Calculated properties

According to r²SCAN on HSE06 geometries, the zinc-gallium pair (Zn_Si–Ga_Si) in Si (silicon) (charge 0, spin 1/2, about Cs symmetry, nucleus: Si with 1 Zn at 2.32 Å and 3 Si at 2.33 to 2.36 Å, 4.06 Å from the atom with the most spin) (remark: probably depends on the cell's size) has a net unpaired spin inside the atomic Voronoi polyhedron of 0.003 electrons.